Mn-Cu-Al compound Mn2CuAl in #47, (110) surface plane, d_slab = 4.3 Å; PBEsol; electronic DOS in a window of about ±0.2 eV centered on the Fermi energy: 0.906 states/eV per atom; spin polarization near EF: -52.00 %; maximum local spin moment: 3.210 μB
CdSe3Te3Zn5 in #8; LDA; Te–neighbour distance averaged over the 4 closest atoms: 2.585 Å
Nb-Mo compound NbMo in #65, (100) surface plane, d_slab = 8.1 Å; PBE; electronic DOS in a window of about ±0.2 eV centered on the Fermi energy: 1.131 states/eV per atom
AsCaSbZn2 in #156; PBEsol; lowest optical-branch frequency at the BZ center (negative for an imaginary mode): 71.38 cm-1